{"formula": "O₃* on CO-precovered Ru(0001), 9.8 CO nm⁻²", "case": "1.02 nm² cell", "xc": "rev-vdW-DF2", "remark": "an adsorbed state may be short-lived; it may split as it lands", "net atoms-in-molecules (AIM) charge of the adsorbate [e]": -0.84, "work-function difference between the surface with and without the adsorbate [eV]": -0.01, "highest unscaled harmonic adsorbate frequency ω_max [cm⁻¹]": 780}